{"compound": "cubic samarium bismuthide", "space_group": "Fm-3m, #225", "method": "r²SCAN+rVV10", "remark": "metallic, and in good metals electrons carry most of the heat", "electronic thermal conductivity by Wiedemann Franz at 300 K (r2SCAN) [W/(m K)]": 28, "bulk over shear modulus": 1.65, "longitudinal sound speed [km/s]": 3.42, "transverse sound speed [km/s]": 1.98, "mean sound speed [km/s]": 2.20, "Debye temperature [K]": 205, "minimum lattice thermal conductivity [W/(m K)]": 0.40}
{"compound": "orthorhombic AgCuScSe3", "space_group": "Cmcm, #63", "method": "r²SCAN+rVV10", "permittivity at 633 nm (ε1)": 7.6, "permittivity at 633 nm (ε2)": 2.7}
{"compound": "Zn7O2(AsO6)(AsO4)", "space_group": "Imma", "method": "DFT-HSE06", "calculated band gap [eV]": 2.66}
{"compound": "orthorhombic Mn2Pd3Pt", "space_group": "Cmmm, #65", "method": "DFT-r2SCAN", "interband ε2 (0.5 eV)": 53, "interband ε2 (0.75 eV)": 35, "interband ε2 (1 eV)": 38, "interband ε2 (1.25 eV)": 30, "interband ε2 (1.5 eV)": 27, "interband ε2 (2 eV)": 27}